compound	case	functional	remark	segregation energy at the most favorable segregation site, referenced to the lowest-energy bulk Rh site (negative means segregation is favorable) [eV]
C solute at the fcc Rh Σ5 (001) twist boundary	solute coverage 1.38 atoms/nm²	GGA-PBEsol	the same calculation in r2SCAN missed its lab check	-0.63